Calculated properties

reidite (ZrSiO4) in I41/a was studied in PBE0@PBE, where its calculated E_g^dir equals 7.268 eV.